First-principles data

At the r²SCAN+rVV10 level, Sc4CI5 (C2/m) shows an enthalpy of formation of -1.21 eV/atom.
At the r²SCANh level, BaTl₂O₂ (#166) shows an enthalpy of formation of -1.49 eV/atom.
At the rev-vdW-DF2 level, SnCsP (#186) shows an enthalpy of formation of -0.40 eV/atom.
According to optB86b-vdW, In₂ZnSe₂S₂ (#5) has an enthalpy of formation of -0.61 eV/atom.
At the r²SCAN level, Ga₂ZrMg (#123) shows an enthalpy of formation of -0.48 eV/atom.
According to GGA-PBE, Cu₃Ru₅Ti₆ (#123) has an enthalpy of formation of -0.54 eV/atom.
At the r²SCAN level, Hf₄CN₃ (#65) shows an enthalpy of formation of -1.74 eV/atom.
At the GGA-PBEsol level, ZnBaGe₃ (#119) shows an enthalpy of formation of -0.34 eV/atom.
When V2O5 (Pmmn) is measured, the formation enthalpy is -1559 kJ/mol (298 K). According to r²SCAN, vanadium pentoxide (#87) (spin-restricted) has an enthalpy of formation of -2.43 eV/atom.
As measured, SnBi4Te7 (P-3m1) has a formation enthalpy of -255.8 kJ/mol (298 K, EMF). At the rev-vdW-DF2 level, SnBi₄Te₇ (#164) shows an enthalpy of formation of -0.24 eV/atom.
According to r²SCAN, BiHg₃Sr (#1) (spin-restricted) has an enthalpy of formation of -0.38 eV/atom.
At the r²SCAN level, Cd₂Pt₂La (#139) shows an enthalpy of formation of -0.79 eV/atom.
According to r²SCAN, Heusler InZrAu₂ (#225) has an enthalpy of formation of -0.52 eV/atom.
According to r²SCAN, Al₃GaO₆ (#33) (spin-restricted) has an enthalpy of formation of -2.96 eV/atom.
According to r²SCAN+rVV10, Cd₂SbP₂Br (#15) has an enthalpy of formation of -0.35 eV/atom.
At the r²SCAN+rVV10 level, CeLi₄Si₂ (#166) shows an enthalpy of formation of -0.37 eV/atom.